HfGe7Si4Se24 (101) (P1) by r2SCAN+rVV10 (remark: perhaps lowered by a distortion) -> specific surface energy 0.57 J/m^2
Mo3ReSi8 (C2/m) by r2SCAN -> mean atomic volume 13.2 A^3/atom
TaNbBC (Cmcm) by r2SCAN -> mass per unit volume 10.80 g/cm3, energy relative to the most stable decomposition products 47 meV per atom, cohesive energy Ec 7.78 eV per atom, density of states at the Fermi energy 0.30 per eV per atom
Cr2GeO6 (021) (Pnma) by r2SCAN -> specific surface energy 0.93 J/m^2
MnPd3 (10-10) (P63/mmc) by r2SCAN -> specific surface energy 1.52 J/m^2
Mg4Ta3Mo6Ga2C6 (001) (C2/m) by the study of adsorption in HSE06 (starting from r2SCAN's structures) -> C adsorption energy (HSE06) 4.15 eV, O adsorption energy (HSE06) -0.66 eV, E_ads(C) − E_ads(O) (HSE06) 4.81 eV
YPt7O15F (R3) by B3LYP -> mean atomic volume 10.7 A^3/atom
SrMo2O7 (P-1) by r2SCAN -> bulk elastic modulus 50 GPa
Ba4CaO4 (I4/m) by r2SCAN -> heat of formation -2.40 eV per atom
Li2Mg3Ti5O3N5F2 (P4/mmm) by r2SCAN+rVV10 -> total magnetic moment per atom 0.00 μ_B/atom
SrLa2Al2TiO9 (P63/mmc) by r2SCAN -> total magnetic moment per atom 0.00 μ_B/atom
KBa2BiI2 (P4/mmm) by r2SCAN+rVV10 -> bulk elastic modulus 22 GPa
TiTa3S6 (P63/mcm) by r2SCAN+rVV10 (remark: the magnetic order is undecided) -> site magnetic moment (max.) 0.80 μ_B, Js 0.07 T, Fermi-level spin polarization magnitude 80 %, energy advantage of parallel spin alignment over the best alternative arrangement 0.0 meV per magnetic atom
CoSn-type NiIn by RPBE (remark: on (0001)) -> PZC (RPBE) -0.49 V, Cdl (RPBE) 17.8 μF/cm²
RbTa8C4Se8 (R3m) by r2SCAN -> total magnetic moment per atom 0.00 μ_B/atom
NbOs (P4/mmm) by r2SCAN -> bulk elastic modulus 281 GPa
K12Cd5BeTe11 (P1) by r2SCAN+rVV10 -> bulk elastic modulus 16 GPa
V3(PO4)2 (P21/c) by r2SCAN+U -> bulk elastic modulus 97 GPa
Ta5Ni21Pt5Te10 (I4) by r2SCAN -> mean atomic volume 17.3 A^3/atom
Pb2ThO4 (I4/mmm) by r2SCAN+rVV10 -> modulus of elasticity in shear 36 GPa, elastic modulus 88 GPa
W35C37 (Cm), interstitial H by r2SCAN -> H binding energy (one added atom) 1.11 eV, change in cell volume induced by one extra hydrogen atom 0.3 Å3, Δμ_tot of the cell upon incorporation of a single H atom 0.00 μ_B
PmAlO3 (R-3c) by r2SCAN -> heat of formation -3.59 eV per atom
Mn4GaSe4S4 (F-43m) by r2SCAN+rVV10 -> total magnetic moment per atom 1.15 μ_B/atom
Ta19Nb4Pb2 (P4/mmm) by r2SCAN -> mean atomic volume 19.0 A^3/atom